According to PBEsol, orthorhombic TiNiSi in Pnma (at 6 GPa) has a near-Fermi-level density of states (DOS, window half-width ≈ 0.4 eV) of 0.508 states/eV per atom.
At the rev-vdW-DF2 level, FeSe in Cmme shows a near-Fermi-level density of states (DOS, window half-width ≈ 0.4 eV) of 0.663 states/eV per atom and a maximum site-projected spin moment of 1.366 Bohr magnetons.
At the LDA level, MoTiSe3Te in P21/m (+0.5% uniaxial strain along [100]) shows a near-Fermi-level density of states (DOS, window half-width ≈ 0.4 eV) of 0.365 states/eV per atom, an E<sub>strained</sub> − E<sub>unstrained</sub> of 0.253 meV/atom and a stress along the uniaxial loading direction (positive for tension) of 0.667 GPa.
According to PBEsol, HfVO4 in Pc (+2% biaxial strain in the (001) plane, other dimensions held) has a near-Fermi-level density of states (DOS, window half-width ≈ 0.4 eV) of 0.364 states/eV per atom, a spin polarization P close to the Fermi level of 98.19 %, a maximum site-projected spin moment of 0.778 Bohr magnetons, an E<sub>strained</sub> − E<sub>unstrained</sub> of 11.84 meV/atom and a ⟨σ<sub>∥</sub>⟩ (tension positive) of 9.177 GPa.